Simulation summary

A Ga vacancy defect (VGa) in gallium monoarsenide (charge -1, spin 1, about C3v symmetry, nucleus: As with 3 Ga at 2.43 Å, 3.63 Å from the atom with the most spin) was studied in HSE06 hybrid DFT (remark: probably depends on the cell's size; rough, as it's sensitive to the k-mesh; the isotropic part lacks core polarization; in a test radical the isotropic part was over 25% off the all-electron value), where its arsenic-75 hyperfine tensor eigenvalue with the smallest absolute value equals -8.64 MHz, its intermediate-magnitude principal value of the ⁷⁵As hyperfine tensor equals -8.64 MHz and its ⁷⁵As A-tensor principal value A$_{3}$ (ordered by increasing magnitude) equals -11.8 MHz.